Task: estimate the DFT-PBEsol result for the band of the symmetric C-H stretch of CH3 bonded to Si (one mode per cell) at the reacting site after the step SiH3CH3(g) → SiH2CH3* + H* (at the two atoms of one dimer (bare Si and bare Ge)) on bare Si(001)-2×1 (in-plane cell area of 2.4 nm²) (remark: not checked against measurements; the product may have lower forms; rough, from few k-points).
Answer: infrared intensity (per cell, summed over both in-plane directions) 2.3 km/mol

Q: What does rev-vdW-DF2 give for the band of the umbrella of CH3 bonded to N (3 modes per cell) at the reacting site after the step N-H* + Hf(NEtMe)4 → N-Hf(NEtMe)3* + HNEtMe on α-cristobalite SiO2(101) surface with 4.9 NH2/nm² (in-plane cell area of 1.6 nm²) (remark: not checked against measurements; one of several forms of this termination; the product may have lower forms)?
A: The infrared intensity (per cell, field normal to the surface) is 0.8 km/mol.

Q: What does r2SCAN+rVV10 give for the band of the bend of CH bonded to three Si (2 modes per cell) at the reacting site before the step H* + H* → H2(g) (at an atom of a step's edge and the lower terrace's nearest (C-H and Si-H); with very narrow terraces) on hydrogen-terminated 4H-SiC(0001) surface with bilayer-high steps (in-plane cell area of 2.6 nm²) (remark: not checked against measurements)?
A: The infrared intensity (per cell, field normal to the surface) is 12 km/mol.

Q: What does DFT-PBEsol give for the band of the antisymmetric C-H stretch of CH3 bonded to O (5 modes per cell) at the reacting site after the step O-H* + Hf(OMe)4 → O-Hf(OMe)3* + MeOH on hydroxylated α-Al2O3(0001) (15.3 bridging OH/nm²) (in-plane cell area of 1.4 nm²) (remark: not checked against measurements; the product may have lower forms; rough, from few k-points)?
A: The infrared intensity (per cell, summed over both in-plane directions) is 170 km/mol.